DFT results

When ordered Cd0.5Zn0.5O (space group P3m1) (under uniaxial strain of -0.5% in the [1-100] direction) is calculated with r2SCAN, the ⟨ε⊥⟩ is 0.186 %.
When Sn2Si4GeC (space group Pm) (under +1.12% shear between [001] and [010]) is calculated with r2SCAN, the density of electronic states g(E) within roughly 0.2 eV on either side of the Fermi level is 0.082 states/eV per atom, the energy relative to the unstrained structure is 0.442 meV/atom and the shearing stress is 0.602 GPa.